acetylacetone (enol) adsorbed on α-cristobalite SiO2(101) with 4.9 single silanols per nm² (coverage 0.61 per nm², intact) was studied in r²SCAN+rVV10, where its surface distortion energy equals 0.23 eV, its distortion energy of the adsorbate, E_dist,ads equals 0.04 eV, its interaction energy of the deformed adsorbate and surface equals -1.28 eV and its ΔEc,nl on adsorption (nonlocal dispersion term) equals -0.34 eV.